Calculated properties

Pb (100)/As$_{2}$Te$_{3}$ (201) | r²SCAN+rVV10 | shortest nearest-neighbor distance across the interface: 3.18 Å | interface dipole barrier: -0.51 eV
Cl as an interstitial at the interface of AlAs on GaAs(001), 1.56×10¹⁴ per cm² | r²SCAN | E(solute at interface) − E(solute in bulk AlAs): -0.02 eV | change in the band discontinuities ΔE$_{v}$ and ΔE$_{c}$ (AlAs minus GaAs): 0.08 eV
P-6m2 NbN(10-11) on I41/amd TiO2(101) | r²SCAN+rVV10 (remark: this method failed a lab check: work of separation) | work per unit area to separate the interface into two free surfaces: 2.48 J/m^2
Ir3Pb on amorphous HfSiO4 | r²SCAN with HSE06 band edges (remark: a learned potential made the glass; doubtful) | E$_{F}$ − E$_{v}$ at the interface: 4.352 eV
Mo(110) on Nb2C(01−12) (anti-CdI2 structure) | r²SCAN+rVV10 | reversible work per unit area to separate the interface into two free surfaces: 4.05 J/m^2 | adhesion energy W$_{ad}$ (capped at twice the metal's surface energy): 4.05 J/m^2 | contact angle: 78 deg | interfacial distance: 1.93 Å
I-42d ZnGeAs2(100) on P-4m2 InGaP2(001) [zincblende (100)], fit 3 | r²SCAN+rVV10 | distance between the closest film and substrate atoms: 2.32 Å
H_i at the NiSi(001)/Si(001) interface, 1.12·10¹⁴ at./cm² | HSE06 (remark: an idealized interface; the same calculation in r2SCAN failed its lab check) | Schottky barrier height for electrons, φ$_{Bn}$: 0.89 eV | p-type Schottky barrier height: 0.26 eV
Rh$_{2}$Si contact to Si (001), with Zr segregated at the interface | r²SCAN | interfacial energy per unit area (γ$_{int}$): 0.04 J/m^2
GaAs (110)/FeAs$_{2}$ (010) heterojunction | r²SCAN+rVV10 with HSE06 band edges | VBO (film − the substrate): 0.23 eV | CBO (film − the substrate): 0.22 eV
diamond-type C (110)/TiN (001) interface | r²SCAN+rVV10 | interfacial distance: 2.14 Å
Ge in place of Si at the interface of SiO2 on 4H-SiC(0001), 0.58×10¹⁴ per cm² | r²SCAN (remark: an idealized interface; this method failed its lab check) | interface segregation energy relative to bulk 4H-SiC: -0.12 eV | upward shift of the SiO$_{2}$ band edges relative to those of SiC caused by the dopant: 0.00 eV
ML WS$_{2}$ supported on Zr (0001) | r²SCAN+rVV10 | unrelaxed separation energy per unit area: 2.606 J/m^2 | interlayer distance: 1.837 Å | work function Φ of the contact: 4.419 eV | ΔE$_{vac}$ on adding the sheet: 0.082 eV
AlN (10$\bar{1}$0)/TlBiS$_{2}$ (10$\bar{1}$1) heterojunction | r²SCAN+rVV10 with HSE06 band edges | VBO (film − the substrate): -1.95 eV
interface between largely disordered Y and a-ZrO$_{2}$ | r²SCAN with HSE06 band edges (remark: a learned potential made the glass; doubtful) | E$_{F}$ − E$_{v}$ at the interface: 4.396 eV
PdSe (001)/BaMoO$_{4}$ (001) heterojunction | r²SCAN+rVV10 with HSE06 band edges | VBO (film − the substrate): 3.21 eV | CBO (film − the substrate): -1.41 eV
PdAs$_{2}$ (111) on a WSe$_{2}$ (0001) substrate | r²SCAN+rVV10 with HSE06 band edges (remark: this method failed a lab check: a barrier's change between two metals on one substrate) | E$_{c}$ − E$_{F}$ at the interface: 0.34 eV | E$_{F}$ − E$_{v}$ at the interface: 1.08 eV
substitutional Be on the Ge site at the GaAs/Ge(110) interface, 1.46·10¹⁴ at./cm² | HSE06 | solute segregation energy ΔE$_{seg}$ referenced to a bulk-like site in Ge: -0.13 eV
ZnMgS (Zn content 75%)–ZnS heterointerface, strained to ZnS (001) | HSE06 + spin-orbit coupling | CBO (second layer − the first layer): 0.002 eV | VBO (first layer − the second layer): -0.199 eV | calculated energy gap of the first layer: 3.586 eV | calculated energy gap of the second layer: 3.388 eV
type-A CoSi$_{2}$ contact on Si(111), CoSi$_{2}$(111)∥Si(111), with N dopant atoms on interfacial Si sites, 1.95·10¹⁴ at./cm² | r²SCAN (remark: another sort of site lies lower; the contact is strongly strained; an idealized interface; this method failed its lab check) | solute segregation energy ΔE$_{seg}$ referenced to a bulk-like site in Si: -1.03 eV | E(solute at interface) − E(solute in bulk CoSi$_{2}$): -2.15 eV | partitioning energy (bulk CoSi$_{2}$ minus bulk Si): 1.12 eV
a-Sc$_{0.6}$Zr$_{0.4}$O$_{1.24}$N$_{0.31}$ on GaN | dielectric-dependent PBE0 (remark: a learned potential made the glass) | calculated E$_{g}$ of the dielectric: 4.323 eV
ZnSiAs$_{2}$ (100)/CuCl (100) heterojunction, lattice match 2 | HSE06 (remark: this method missed its lab check) | VBO (film − the substrate): 0.50 eV | CBO (film − the substrate): -0.16 eV
Cr$_{2}$AlC (0001)/Sm$_{2}$O$_{2}$S (0001) | r²SCAN+rVV10 (remark: this method failed a lab check: work of separation) | work per unit area to separate the interface into two free surfaces: 2.12 J/m^2
crystalline TiW on amorphous Al2O3 | r²SCAN (remark: a learned potential made the glass; this method failed its lab check) | effective work function of the metal on the dielectric: 4.304 eV
cubic GeTe (100)/cubic CdSe (110) | r²SCAN+rVV10 | work per unit area to separate the interface into two free surfaces: 0.46 J/m^2 | shortest nearest-neighbor distance across the interface: 2.75 Å | interface dipole barrier: -0.37 eV
Te (10$\bar{1}$0)/Sc$_{2}$Se$_{3}$ (111) | r²SCAN+rVV10 | work per unit area to separate the interface into two free surfaces: 0.28 J/m^2 | shortest nearest-neighbor distance across the interface: 3.08 Å | interface dipole barrier: -0.67 eV
CoSi$_{2}$ (110)/rhombohedral GeTe (11$\bar{2}$0) | r²SCAN+rVV10 | shortest nearest-neighbor distance across the interface: 2.28 Å | interface dipole barrier: 0.33 eV
Pd$_{13}$Te$_{3}$ (100)/PtSn (10$\bar{1}$1) | r²SCAN+rVV10 | work per unit area to separate the interface into two free surfaces: 2.79 J/m^2 | shortest nearest-neighbor distance across the interface: 2.61 Å | work function difference (film minus the substrate): -0.18 eV
interface between crystalline AuTc and a-ZrO$_{2}$, with 7 interfacial O atoms per nm² | r²SCAN (remark: a learned potential made the glass; this method failed its lab check) | effective work function of the metal on the dielectric: 5.234 eV
AgInSe$_{2}$ (110)/InAs (110) | r²SCAN+rVV10 | reversible work per unit area to separate the interface into two free surfaces: 1.11 J/m^2 | distance between the closest film and substrate atoms: 2.53 Å | interface dipole potential step: 0.35 eV
CoZn$_{13}$ contact to SiGe (110) | r²SCAN | interfacial energy per unit area (γ$_{int}$): 0.75 J/m^2
AlF$_{3}$ (01$\bar{1}$2)/BAs (110) | r²SCAN+rVV10 | work per unit area to separate the interface into two free surfaces: 0.68 J/m^2 | shortest nearest-neighbor distance across the interface: 1.52 Å | interface dipole barrier: 0.59 eV
Fm-3m HfO2(110) on Pm-3m Na3OCl(110) | r²SCAN+rVV10 with HSE06 band edges | VBO (film − the substrate): 0.76 eV | CBO (film − the substrate): 2.53 eV